Calculated properties

According to LDA, Pt₂S₁₀Sn₃ in C2/m has an electron band mass of 0.70 m_0.
At the N12-SX level, NaIBr3 in P-1 (remark: doubtful) shows an electron band mass of 0.99 m_0.
According to LDA, CaO₃Pd in P6₃22 (remark: doubtful) has an electron band mass of 1.95 m_0.
According to SG4, Ag₂AuRbSe₂ in C2/m has an electron band mass of 0.35 m_0.